SrYAlGa3 in No. 160 | r2SCAN | calculated electronic band gap 0.0 eV
Ba2ZrMnO6 in No. 225 | DD-PBE0 (remark: not the ground state) | calculated electronic band gap 3.0 eV
CaMgCd2O4 in No. 65 | HSE06 | calculated electronic band gap 1.9 eV
NbMoSi2 in No. 156 | HSE06 | calculated electronic band gap 0.0 eV
GeSeSO8 in No. 8 | HSE06+D3 (remark: doubtful: it relaxed to a cell whose proportions differ from the given one's by over 8%) | calculated electronic band gap 5.2 eV
V2MoCr in No. 225, +0.75% uniaxial deformation along [110] | HISS | calculated electronic band gap 0.0 eV
BaPt3Ni2 in No. 191 | LDA | calculated electronic band gap 0.0 eV
RbTlS in No. 156 | rSCAN | calculated electronic band gap 1.8 eV